Simulation summary

PBEsol predicts that ZnCu6Au5 (Immm) has an E_form of -0.1 eV atom⁻¹.
r2SCAN predicts that a neutral Co vacancy (site 1 of 3) in Co3Ni5 (Pmm2) (32-atom cell) (remark: doubtful) has a net spin magnetization integrated over the cell of 35.28 μ_B.
HSE06 gives CdAl8Mn3Si (Cm) (dopant pair: middle) (remark: doubtful: it includes the strain energy of another functional's geometry) a pair binding energy (negative = bound) of -5.169 eV.
r2SCAN predicts that a neutral missing Si atom (v_Si) (site 3 of 5) in Sn5Ge2Si5 (P3m1) (pure-element reservoirs, 36-atom supercell) has a ΔEf of 1.9 eV.